Computed values

According to DFT-r2SCAN, the complex formed by a fluorine interstitial and a substitutional gallium dopant in c-silicon (in its lowest form at each charge) has a relaxation volume of the defect with charge 0 of 16.3 Å³, a minimum dE_f/dε over defect orientations for biaxial tensile strain in the (001) plane, charge state 0 of -129 meV/%, a max. slope of formation energy vs. (001) biaxial tensile strain across orientational variants of the defect, charge 0 of -121 meV/%, a dE_f/dε for uniaxial stress ∥ [110] (ε > 0 in tension, q = 0, min. over orientations) of -103 meV/% and a highest slope of formation energy vs. tensile strain among defect orientations, uniaxial stress along [110], charge 0 of -18 meV/%. According to harmonic transition-state theory on rev-vdW-DF2, the reaction SiH3N(CH3)2* → N(CH3)2* + SiH3* on Si-terminated tetragonal MoSi2(112) precovered with 12.1 O per nm² (1.24 nm² cell) (remark: this method missed its lab check on clean surfaces' barriers; the surface itself rearranges; the layer has a lower arrangement that the search missed; may include a further rebuilding of the surface; may be too fast, as any rise to the separated fragments isn't counted) has a log10 of the forward rate coefficient in s⁻¹ at 200 °C of -1.1, a log10 of the forward rate coefficient in s⁻¹ at 300 °C of 1.3 and a log10 of the forward rate coefficient in s⁻¹ at 400 °C of 3.0.